Task: estimate the rev-vdW-DF2 result for CH₃CH₂CH₂CH_ads on rhodium (211).
Answer: shortest bond from adsorbate C to surface Rh 2.03 Å and longest C-C bond length within the adsorbate 1.54 Å